{"compound": "β-Si3N4", "space_group": "P63/m", "system": "vacancy of N next to a vacancy of Si, on the N site with 3 Si neighbours at a mean 1.73 Å, net spin 2 μB at charge +1 and 1 μB at charge 0", "method": "HISS", "remark": "such values missed their lab check", "0 K emission peak width (FWHM) for capture of a CBM electron by the +1 charge state [eV]": 0.64}
{"compound": "adsorbate-free Rh(111)", "system": "surface Rh atom (bonded to 9 Rh, and to C and Al of the adsorbate; 0.2 Å above the adsorbate-free surface's top heavy atom; one of 2 alike) beside intact adsorbed AlHMe2, 1.01 nm⁻² coverage", "method": "r2SCAN+rVV10", "remark": "at best metastable, as a reacted form is lower", "shortest Rh–Rh bond length [Å]": 2.65, "largest bonded Rh–Rh distance [Å]": 2.82, "distance from surface Rh to the bonded C atom of the adsorbate [Å]": 2.15, "distance from surface Rh to the bonded Al atom of the adsorbate [Å]": 2.46}
{"compound": "O(2×2)/Ru(0001) surface with hcp-site O at 1/4 ML coverage", "system": "O atom (bonded to H and C; donating an H bond to O) of intact adsorbed HCOOH, 0.99 nm⁻² coverage", "method": "r2SCAN on r2SCAN+rVV10 geometries", "ground-state q_Bader(O) [e]": -1.25, "O Bader charge (core-hole state, incl. hole charge) [e]": -0.77, "number of electrons gained by the adsorbate on core-hole formation from Bader analysis, which overestimates the charge transfer": 0.55}
{"compound": "rearranged, initially bare monoclinic HfO2(001) surface at an adsorbed HF coverage of 11.4 nm⁻²", "system": "1.05 nm^2 surface supercell", "method": "r2SCAN+rVV10", "remark": "a rebuilt layer, which a real surface needn't reach", "initial mean Bader charge of surface Hf later bonded to 2 added F [e]": 2.66, "post-modification mean Bader charge of surface Hf bound to 2 added F [e]": 2.79, "starting mean length of the surviving Hf–O back bonds at surface Hf to which 2 added F will be bonded [Å]": 2.116, "mean interatomic distance along intact Hf–O back bonds in the modified surface, for surface Hf binding 2 added F [Å]": 2.184}